## thermal (plasma-free) ALD of Ru on Ru(0001), RuCl4 + (CH3)2NNH2 chemistry, doses: 10 Pa for 2 s then 100 Pa for 10 s, with 5 s purges
a mean-field microkinetic model on RPBE//rev-vdW-DF2 (worse than guessing on published processes) results
remark: this model missed its lab check; no growth of Ru; that may be false, as this functional puts deposition too far uphill; not yet steady
net areal density of Ru atoms added per cycle at 400 °C: 0.088 atoms/nm²